Calculated properties

* ScYTe₂Se₂ [#4]: DFT (r2SCAN) ρ 5.39 g/cc, decomposition energy (negative if stable) 85 meV/atom, E_coh 4.47 eV per atom
* Y2TiS5 [Pbam]: rev-vdW-DF2 ρ 4.09 g/cc, decomposition energy (negative if stable) 51 meV/atom, Fermi-level density of states 0.05 per eV per atom
* NaCl-type lanthanum monophosphide: r²SCAN+rVV10 ρ 5.09 g/cc, E_coh 5.71 eV per atom, Fermi-level density of states 0.016 per eV per atom; vs measured: density 5.22 g/cm³, cohesive energy 1050 kJ/mol (heats of formation)
* CuMo2O7 [P2/c]: r²SCAN+U ρ 4.00 g/cc, decomposition energy (negative if stable) 58 meV/atom
* Sn₈Ge₃Si [#81]: DFT (r2SCAN) ρ 5.23 g/cc, decomposition energy (negative if stable) 61 meV/atom, E_coh 3.47 eV per atom
* LiTi6C5O2 [R-3m]: DFT (r2SCAN) ρ 4.64 g/cc, decomposition energy (negative if stable) 4 meV/atom, E_coh 6.78 eV per atom, Fermi-level density of states 0.18 per eV per atom
* dihafnium silicide [#140]: DFT (r2SCAN) ρ 11.50 g/cc, decomposition energy (negative if stable) -75 meV/atom, E_coh 6.59 eV per atom, Fermi-level density of states 0.38 per eV per atom; vs measured: density 11.7 g/cm³ (C16, X-ray density)
* sulvanite-type copper tantalum telluride: DFT (r2SCAN) ρ 6.91 g/cc, decomposition energy (negative if stable) -91 meV/atom, E_coh 3.92 eV per atom
* Pt₃HfSc₂ [#63]: DFT (r2SCAN) ρ 12.68 g/cc, decomposition energy (negative if stable) 26 meV/atom, E_coh 6.50 eV per atom, Fermi-level density of states 0.60 per eV per atom
* Pt₃Ni₆Fe₄ [#217]: DFT (r2SCAN) ρ 11.92 g/cc, decomposition energy (negative if stable) 163 meV/atom, E_coh 4.97 eV per atom, Fermi-level density of states 0.84 per eV per atom
* Mo₂Ta [#139]: DFT (r2SCAN) ρ 12.64 g/cc, decomposition energy (negative if stable) -7 meV/atom, E_coh 6.59 eV per atom, Fermi-level density of states 0.37 per eV per atom
* AuTcSc₂ [#225]: DFT (r2SCAN) ρ 9.02 g/cc, decomposition energy (negative if stable) 63 meV/atom, E_coh 4.98 eV per atom, Fermi-level density of states 0.31 per eV per atom
* ScYLiNaSeS₃ [#160]: DFT (r2SCAN) ρ 3.35 g/cc, decomposition energy (negative if stable) 27 meV/atom, E_coh 4.79 eV per atom
* RuAsSe [#14]: r²SCAN+rVV10 ρ 8.00 g/cc, decomposition energy (negative if stable) -51 meV/atom, E_coh 4.71 eV per atom; vs measured: density 8.11 g/cm³ (arsenopyrite type, 298 K, X-ray density)
* AlBe₄Pt [#216]: DFT (r2SCAN) ρ 7.24 g/cc, decomposition energy (negative if stable) 14 meV/atom, E_coh 4.55 eV per atom, Fermi-level density of states 0.17 per eV per atom
* Mn₂YBaO₅ [#129]: r²SCAN+U ρ 5.86 g/cc, decomposition energy (negative if stable) -9 meV/atom, Fermi-level density of states 0.07 per eV per atom
* FeMn₂O₃ [#63]: r²SCAN+U ρ 4.76 g/cc, decomposition energy (negative if stable) 37 meV/atom
* Sc₂NbMo₂C₄H [#160]: DFT-PBEsol ρ 6.58 g/cc, decomposition energy (negative if stable) 33 meV/atom, Fermi-level density of states 0.31 per eV per atom
* Rb2ZrTe3 [P21/c]: DFT (r2SCAN) ρ 4.49 g/cc, decomposition energy (negative if stable) -20 meV/atom, E_coh 3.57 eV per atom
* Be₄Si₃P₂Se₃ [#115]: DFT (r2SCAN) ρ 3.30 g/cc, decomposition energy (negative if stable) 25 meV/atom, E_coh 4.23 eV per atom
* Ga3Rh5O12 [R3]: DFT (r2SCAN) ρ 7.39 g/cc, decomposition energy (negative if stable) 53 meV/atom, E_coh 4.79 eV per atom
* W₃Zn₃O₈ [#8]: r²SCAN+U ρ 9.23 g/cc, decomposition energy (negative if stable) 119 meV/atom
* AlRhFeTi [#129]: DFT (r2SCAN) ρ 7.51 g/cc, decomposition energy (negative if stable) -50 meV/atom, E_coh 5.36 eV per atom, Fermi-level density of states 0.02 per eV per atom
* Sc7O2N5 [C2/m]: DFT-PBEsol ρ 4.50 g/cc, decomposition energy (negative if stable) -1 meV/atom, Fermi-level density of states 0.18 per eV per atom
* Ga₄Ir₃Ge₃ [#229]: DFT (r2SCAN) ρ 10.65 g/cc, E_coh 4.72 eV per atom, Fermi-level density of states 0.42 per eV per atom
* ThNiSn [P63mc]: DFT (r2SCAN) ρ 9.71 g/cc, decomposition energy (negative if stable) 45 meV/atom, E_coh 5.30 eV per atom
* Ag2BiNi2V2O8(AsO4) [I41/acd]: r²SCAN+U ρ 6.22 g/cc, decomposition energy (negative if stable) 32 meV/atom
* Pd₃Ni₂ [#139]: DFT (r2SCAN) ρ 10.86 g/cc, decomposition energy (negative if stable) 27 meV/atom, E_coh 4.31 eV per atom, Fermi-level density of states 1.05 per eV per atom
* LiPtAl2 [Fm-3m]: DFT-PBEsol ρ 7.73 g/cc, Fermi-level density of states 0.24 per eV per atom
* VEr₂O₅ [#62]: r²SCAN+U ρ 7.53 g/cc, decomposition energy (negative if stable) -4 meV/atom
* Hf₂O [#162]: DFT-PBEsol ρ 13.79 g/cc, decomposition energy (negative if stable) 5 meV/atom, Fermi-level density of states 0.28 per eV per atom
* PtCoNaO₄ [#91]: DFT (r2SCAN) ρ 7.23 g/cc, decomposition energy (negative if stable) 2 meV/atom, E_coh 4.47 eV per atom